First-principles data

When ordered Al2Te2.5S0.5 (space group Cm) is calculated with OFR2 (remark: doubtful: it includes the strain energy of another functional's geometry), the alloy formation enthalpy from the I41md parent compounds Al2S3 and Al2Te3 is -3.682 meV atom⁻¹.